With rev-vdW-DF2, we obtain for HfSSe (P3m1) ([1-100] axis strained uniaxially by -1.5%) a V/N of 22.9 Å³/atom.
Calculations on CuBiH4 (Cmmm) with LDA yield a V/N of 10.7 Å³/atom.